Task: estimate the DFT-HSE06 result for Na2BeGeAs2 (P3m1).
Answer: calculated widest gap near the Fermi level 1.653 eV and calculated gap between filled and empty levels 1.653 eV

Task: estimate the DFT-PBEsol result for a neutral Ca-on-Sr antisite in SrCaSi (F-43m) (24-atom cell).
Answer: calculated widest gap near the Fermi level 0.347 eV and calculated gap between filled and empty levels 0.347 eV